DFT results

- tetragonal SrIrSi (P4/nmm, no. 129), (100) surface plane, 8.2-Å-thick slab: r2SCAN specific surface energy 1.18 J/m2
- D022 TaPd3 (I4/mmm), Ag substituting for Ta, 1 in 9: SOGGA11 (remark: doubtful: it includes the strain energy of another functional's geometry) substitution energy E_sub 1.72 eV
- tetragonal YbBi2O4I (P4/mmm, no. 123), neutral Yb vacancy, cell size N_atoms = 32: HSE06 electronic density of states near the Fermi level (within about 0.4 eV) 0.450 states/eV per atom
- CdZn2SeTe2 (I-4m2), (100) surface, 6.4 Å film: HSE06 specific surface energy 0.28 J/m2
- tetragonal YbRu2Ge2 (I4/mmm, no. 139), (100) surface plane, 4.2-Å-thick slab: PBEsol (remark: doubtful: the average over energy may be far from the value at the Fermi level itself, and can even change the other way) electronic density of states near the Fermi level (within about 0.2 eV) 2.164 states/eV per atom
- orthorhombic SrSbO2Cl (Cmcm, no. 63): LDA calculated energy gap 3.15 eV
- orthorhombic Hf2Ir5Pt (Pbam, no. 55), neutral Ir vacancy (site 3 of 3), cell size N_atoms = 32: HSE06 electronic density of states near the Fermi level (within about 0.4 eV) 0.437 states/eV per atom
- hexagonal ScTiIr (P-62m, no. 189), (10-10) surface plane, 15.0-Å-thick slab: PET-MAD-S 1.6 (machine-learned potential) specific surface energy 2.16 J/m2
- orthorhombic CsYZnSe3 (Cmcm, no. 63), N-for-Se substitution (4-fold site), substituted fraction x = 1/18: r2SCAN cell parameter a 4.121 Å, lattice parameter b 16.09 Å, c 10.77 Å, ⟨d_NN⟩ (dopant site, 4-fold coordination) 2.171 Å, volume change per atom -2.602 %
- Th3P4-type U3Sb4: HSE06 (remark: doubtful: the moment doesn't fit the electron count, so bands are partly filled on this k-mesh) calculated energy separation between the highest filled and lowest empty states 0.000 eV, maximum site-projected spin moment 2.518 μB; vs experiment: ordered moment 2.36 μB (Th3P4 type, for U, U5-6 sites, net moment along [001])
- rhombohedral Rb2KAg3Sb2 (R-3m, no. 166), Sr-for-K substitution, substituted fraction x = 1/4: r2SCAN calculated max. energy gap near E_F 1.242 eV, calculated energy separation between the highest filled and lowest empty states 0.000 eV
- orthorhombic MgPtPd4 (Cmmm, no. 65), (010) surface plane, 17.4-Å-thick slab: PBEsol work function 5.06 eV
- cubic CdNi3O4 (Pm-3n, no. 223): revTPSS (remark: doubtful: it includes the strain energy of another functional's geometry) E_f -0.79 eV atom⁻¹
- TiNbCN (P-6m2): r2SCAN electronic density of states near the Fermi level (within about 0.4 eV) 0.468 states/eV per atom
- orthorhombic ordered Sn0.5Ge0.25Si0.25 (I2_12_12_1, no. 24), Bi-for-Sn substitution (next to 2 Ge and 2 Sn), substituted fraction x = 1/16: SCAN+rVV10 (remark: doubtful: it includes the strain energy of another functional's geometry) substitution energy E_sub 0.58 eV
- Na2LaYTe2S2 (P2/m): r2SCAN (remark: doubtful: the cell and its end members may not have kept one structure) energy of mixing ΔE_mix (reference states: Na2LaYS4 and Na2LaYTe4, both in space group P2/m) 78.13 meV atom⁻¹
- trigonal Zr2O (P-3m1, no. 164): PBEsol electronic density of states near the Fermi level (within about 0.4 eV) 0.392 states/eV per atom
- cubic Ag3VTe4 (P-43m, no. 215), Se-for-Te substitution, substituted fraction x = 1/16: PBEsol substitution energy E_sub -0.39 eV
- orthorhombic LaZn4 (Cmcm, no. 63), (110) surface plane, 15.9-Å-thick slab: r2SCAN calculated energy gap 0.00 eV
- monoclinic Hf6Ta4Ga5Ge (C2/m, no. 12), dopants close together: r2SCAN+D3(BJ)-ATM+SOC (remark: doubtful: it includes the strain energy of another functional's geometry) pair interaction energy E_int (negative values indicate attraction) 0.044 eV
- tetragonal MoRu3Si2 (P4/mmm, no. 123), (110) surface plane, 8.1-Å-thick slab: PET-OMAD-S (machine-learned potential) specific surface energy 2.43 J/m2
- Nb2TiMoC4 (I-4m2), (100) surface, 4.4 Å film: r2SCAN (remark: doubtful) work function 3.39 eV
- antifluorite Mg2Ge (Fm-3m): HSE06 calculated energy gap 0.52 eV; vs experiment: band gap 0.57 eV
- ZrTaMo2S8 (P-6m2): LDA electronic density of states near the Fermi level (within about 0.4 eV) 0.287 states/eV per atom